Calculations on a sheet of Mo2SSe3 (-1.6% biaxial strain in its plane) with r²SCAN (remark: doubtful) yield an average electron effective mass of 0.62 mₑ.

With LDA, we obtain for ordered Hf0.75Ti0.25O2 in Pmm2, orthorhombic (remark: doubtful) an average electron effective mass of 3.33 mₑ.

Calculations on SnSiGe2O8 in P-1, triclinic (+0.5% biaxial strain parallel to (001)) with BLYP yield an average electron effective mass of 0.22 mₑ.

Calculations on layered perovskite Li2SrTa2O7 in I4/mmm, tetragonal with r²SCAN yield an average electron effective mass of 0.45 mₑ.

Calculations on NaBiSSe in R3m, rhombohedral with GGA-PBE yield an average electron effective mass of 0.20 mₑ.

Calculations on SrCaHfZrO6 in F-43m, cubic (pressurized to 6 GPa) with r²SCAN+rVV10 yield an average electron effective mass of 0.50 mₑ.

With GGA-PBE, we obtain for SnTiO2Se in Pmm2, orthorhombic an average electron effective mass of 0.26 mₑ.

With PBEsol+U, we obtain for magnesium hafnium titanium sulfide (Mg4HfTiS8) in P2221, orthorhombic an average electron effective mass of 0.92 mₑ.

Calculations on CO2 in P6222, hexagonal with r²SCAN yield an average electron effective mass of 1.22 mₑ.

With r²SCAN, we obtain for HfGeO4 in I41/a, tetragonal an average electron effective mass of 0.78 mₑ.

With r²SCAN, we obtain for cubic CsO4Cl in F-43m, cubic an average electron effective mass of 0.56 mₑ.

Calculations on lanthanum aluminum oxide (LaAlO3) in P3m1, trigonal with GGA-PBEsol yield an average electron effective mass of 0.38 mₑ.